According to DFT-r2SCAN, tetragonal ordered Mg0.2Zn0.8Pt3 [P4/mmm, tetragonal] has a nearest neighbours (Pt–Zn) of 2.74 Å, a nearest neighbours (Pt–Pt) of 2.75 Å and a nearest neighbours (Mg–Pt) of 2.76 Å.